Ti2Ir [I4/mmm, tetragonal], 193Ir Mössbauer spectroscopy / r²SCAN / nuclear quadrupole splitting of Ir: -1.70 mm/s / Ir-site Vzz: -11.0 ×10²¹ V/m² / Ir quadrupolar asymmetry parameter ηQ: 0.00
CaMg4Au2 [P4_2/mnm, tetragonal], 197Au Mössbauer spectroscopy / r²SCAN / nuclear quadrupole splitting of Au: 1.44 mm/s / Au-site Vzz: 13.5 ×10²¹ V/m² / Au quadrupolar asymmetry parameter ηQ: 0.11
MnCu2Au2 [C2/m, monoclinic], 197Au Mössbauer spectroscopy / r²SCAN / nuclear quadrupole splitting of Au: -0.68 mm/s / Au-site Vzz: -6.46 ×10²¹ V/m² / Au quadrupolar asymmetry parameter ηQ: 0.04
TiAuZnAl [Pmmm, orthorhombic], 197Au Mössbauer spectroscopy / r²SCAN / nuclear quadrupole splitting of Au: 1.63 mm/s / Au-site Vzz: 14.5 ×10²¹ V/m² / Au quadrupolar asymmetry parameter ηQ: 0.61
Hf2IrPd [Cmcm, orthorhombic], 193Ir Mössbauer spectroscopy / r²SCAN / nuclear quadrupole splitting of Ir: -3.30 mm/s / Ir-site Vzz: -21.3 ×10²¹ V/m² / Ir quadrupolar asymmetry parameter ηQ: 0.18
Ag5AuTe6 [C2/m], 197Au Mössbauer spectrum / r²SCAN+rVV10 / nuclear quadrupole splitting of Au: -0.72 mm/s / Au-site Vzz: -6.83 ×10²¹ V/m² / Au quadrupolar asymmetry parameter ηQ: 0.03
Ti5AuSn3 [Ima2, orthorhombic], 197Au Mössbauer spectroscopy / r²SCAN / nuclear quadrupole splitting of Au: 0.59 mm/s / Au-site Vzz: 5.57 ×10²¹ V/m² / Au quadrupolar asymmetry parameter ηQ: 0.20
CsK2Au3P2 [R-3m, rhombohedral], 197Au Mössbauer spectroscopy / r²SCAN+rVV10 / nuclear quadrupole splitting of Au: -5.66 mm/s / Au-site Vzz: -53.3 ×10²¹ V/m² / Au quadrupolar asymmetry parameter ηQ: 0.05
TaMoIrPt [Pmmm, orthorhombic], 193Ir Mössbauer spectroscopy / r²SCAN / nuclear quadrupole splitting of Ir: -1.32 mm/s / Ir-site Vzz: -8.54 ×10²¹ V/m² / Ir quadrupolar asymmetry parameter ηQ: 0.19
Zr3Rh2AuAl3 [P-62m, hexagonal], 197Au Mössbauer spectroscopy / r²SCAN / nuclear quadrupole splitting of Au: 2.81 mm/s / Au-site Vzz: 26.5 ×10²¹ V/m² / Au quadrupolar asymmetry parameter ηQ: 0.00
AuTeO4 [Cmmm, orthorhombic], 197Au Mössbauer spectroscopy / r²SCAN+rVV10 / nuclear quadrupole splitting of Au: -0.90 mm/s / Au-site Vzz: -8.21 ×10²¹ V/m² / Au quadrupolar asymmetry parameter ηQ: 0.47
CsRb2IrF6 [Pmmn, orthorhombic], 193Ir Mössbauer spectroscopy / r²SCAN / nuclear quadrupole splitting of Ir: 0.12 mm/s / Ir-site Vzz: 0.74 ×10²¹ V/m² / Ir quadrupolar asymmetry parameter ηQ: 0.20